Calculated properties

[PBEsol on HSE06 geometries] wurtzite AlN, complex formed by a beryllium substitutional on aluminum and a carbon substitutional on nitrogen, charge -1, spin 1/2, about C3v symmetry, nucleus: Al with 4 N at 1.89 to 1.90 Å, 4.79 Å from the atom with the most spin, mean of 3 alike (remark: the isotropic part lacks core polarization): isotropic ²⁷Al hyperfine coupling a = 9.34 MHz, axial ²⁷Al hyperfine coupling b (A∥ = a + 2b) = 1.28 MHz
[PBEsol on HSE06 geometries] α-Al₂O₃ [R-3c], complex formed by a hafnium substitutional on aluminum and an aluminum vacancy, charge -1, spin 1/2, about C1 symmetry, nucleus: Al with 6 O at 1.88 to 1.94 Å, part of the defect, 3.66 Å from the atom with the most spin (remark: the isotropic part lacks core polarization): isotropic ²⁷Al hyperfine coupling a = -0.75 MHz, axial ²⁷Al hyperfine coupling b (A∥ = a + 2b) = 0.28 MHz